Calculated properties

GFN1-xTB (tight binding) run on tetragonal Al10As8BiP (space group P-4) finished: highest zone-centre vibration of the computed cell = 383.2 cm⁻¹, energy of mixing from Al5As4Bi and Al5As4P in the I-4 structure = 9.687 meV/atom
HSE06+D3(BJ) run on In4Ga4Se5Te3 (space group Pm), Sb substituting for Te (site 3 of 3), 1 in 6 finished: calculated gap between filled and empty levels = 0.000 eV
HSE run on monoclinic Y6Bi3TeSe2(010) surface (space group C2/m), 19.2 Å film finished: calculated band gap = 0.00 eV
HSE03 run on Mn2Pd6Ag (space group C2/m), (001) surface, 7.8 Å film (remark: not the ground state) finished: density of states within about 0.2 eV of the Fermi level = 0.382 states/eV per atom, spin polarisation near the Fermi level = -21.08 %, largest spin moment on one atom = 4.502 μB
r²SCAN run on cubic RhPdZnGa(110) surface (space group F-43m), 12.7 Å film finished: density of states within about 0.2 eV of the Fermi level = 0.324 states/eV per atom
HSE12s run on trigonal Rb2LiTiCl6(10-10) surface (space group P-3m1), 12.1 Å film finished: ionization potential = 5.89 eV
v2-sregTM run on monoclinic Y8P4Se3 (space group C2/m), neutral Y vacancy (next to 3 P and 2 Se), 30-atom cell finished: density of states within about 0.4 eV of the Fermi level = 0.378 states/eV per atom
GGA-PBEsol run on LaCu2BiO2Te2 (space group P4mm), Mg substituting for Bi, 1 in 4 finished: substitution energy = -2.29 eV
r²SCAN run on tetragonal LiMgBN2(100) surface (space group I-4m2), 11.3 Å film finished: electron affinity = 2.04 eV
r2SCAN+D3(BJ) run on monoclinic In4AlGaTe2Se4 (space group Cm) finished: hole mass (harmonic mean over directions) = 0.260 m_e, energy of mixing from In2GaTeSe2 and In2AlTeSe2 in the Cm structure = 7.046 meV/atom
WC run on IrSn4 (space group P4/nbm), (100) surface, 9.5 Å film (remark: doubtful: it includes the strain energy of another functional's geometry) finished: surface energy = 1.08 J/m2
PET-OMAD-S (machine-learned potential) run on Mg2Zr4In9Pb (space group P1), far pair finished: interaction energy of the pair (negative for attraction) = -0.034 eV